First-principles data

Sn2Pb11Si (space group R3m)
functional: DFT (LDA)
DOS near EF (about ±0.4 eV): 0.284 states/eV per atom

HfZr2PdNi3P4 (space group Pm)
functional: DFT-PBEsol
DOS near EF (about ±0.4 eV): 0.343 states/eV per atom